DFT results

WPt5 [P-62m] (at 6 GPa) was studied in GGA-PBEsol, where its DOS within ~0.2 eV of E_F equals 1.057 states/eV per atom.
Within MS-PBEl, ScPdPtSn [F-43m] is found to have a DOS within ~0.2 eV of E_F of 0.441 states/eV per atom and an average band velocity magnitude at E_F of 6.011 10⁵ m/s.
CsCl-type CoFe (-2% biaxial strain in the (111) plane) was studied in mTASK, where its DOS within ~0.2 eV of E_F equals 0.171 states/eV per atom, its average band velocity magnitude at E_F equals 10.78 10⁵ m/s, its spin polarization near the Fermi level equals 33.38 % and its largest atomic spin magnetic moment equals 3.100 μB. Experimentally, unstrained CoFe (Pm-3m) has an ordered moment of 2.8 μB (for Fe, ordered alloy, approximate, neutron diffraction and magnetization).
molybdenum disilicide (MoSi₂) [P4/mmm] was studied in r2SCAN+SOC, where its DOS within ~0.2 eV of E_F equals 0.582 states/eV per atom.
Within GGA-PBEsol, WRuSiGe₃ [Cm] is found to have a DOS within ~0.2 eV of E_F of 0.411 states/eV per atom, a VRH shear modulus G of 105.1 GPa, a modulus of elasticity (Hill average) of 264.9 GPa, an unscreened plasma energy averaged over polarisation directions of 3.947 eV, a bulk resistivity × MFP, directional mean of 15.60 10⁻¹⁶ Ω m² and a Poisson's ratio (Voigt–Reuss–Hill average) of 0.261.
Ta2C [R-3m] was studied in r²SCAN, where its DOS within ~0.2 eV of E_F equals 0.583 states/eV per atom and its average band velocity magnitude at E_F equals 3.847 10⁵ m/s.
Within rVV10, V₂PtS₄Se₂ [P3m1] (on the lattice of Sn2PtS4Se2) is found to have a DOS within ~0.2 eV of E_F of 0.855 states/eV per atom, a spin polarization near the Fermi level of 83.64 % and a largest atomic spin magnetic moment of 1.396 μB.
Within optB88-vdW, Ba₂SrCa [Cmm2] is found to have a DOS within ~0.2 eV of E_F of 1.240 states/eV per atom.